DFT results

* orpiment (diarsenic trisulfide) (P2$_1$/c): r²SCAN+D3(BJ)-ATM formation energy -0.23 eV per atom [measured: formation enthalpy -85.8 kJ/mol (α, orpiment, 298.15 K)]